Computed values

Crystal & System & Theory & Remark & Result \\
\hline
Hf3S2Se2Te2 & Bi_Te defect in a sheet, substitution level 1/6 & r2SCAN & doubtful & work function 5.23 eV \\
In-Sn compound In2Sn & slab model of the (001) surface, ~7 Å thick ({110} of the parent tetragonal lattice) & revPBE & - & density of states within about 0.2 eV of the Fermi level 0.479 states/eV per atom \\